DFT results

Task: estimate the rev-vdW-DF2 result for a single Sb adatom on bare Ti-terminated TiN(111) (remark: the program warned about an electronic state).
Answer: minimum adatom–Ti distance in the ground-state adsorption geometry 2.78 Å, elevation above the unadsorbed surface's outermost atom at the energetically lowest site 2.18 Å, Bader charge q in the most favorable site -0.94 e and absolute value of the Hirshfeld-projected spin moment on the adatom, most stable site 0.02 μB